[SevenNet-0 (machine-learned potential)] Sc4Ag2AuAl in R-3m: B0 = 79 GPa
[r²SCAN] MnNi4Ge6 in #121: B0 = 119 GPa
[PET-OMAD-S (machine-learned potential)] Ta4Mo3 in #160: B0 = 212 GPa
[MACE-MPA-0 (machine-learned potential)] CrCo3 in #47: B0 = 217 GPa
[r²SCAN] CoIn2 in #225, at the lattice parameters of PdIn2: B0 = 46 GPa
[r²SCAN] SrAg6Si2 in #123: B0 = 87 GPa
[MACE-MPA-0 (machine-learned potential)] Nb3Ni4 in #139: B0 = 159 GPa
[LDA] MnWN2 in #194: B0 = 330 GPa
[SevenNet-0 (machine-learned potential)] Pt5Cu7 in Cm: B0 = 178 GPa
[r²SCAN] Ca4As2BrI in R-3m: B0 = 34 GPa
[WC] magnesium boron nitride in #123: B0 = 119 GPa
[PET-OMat-S (machine-learned potential)] Ag2AuIn in #123: B0 = 85 GPa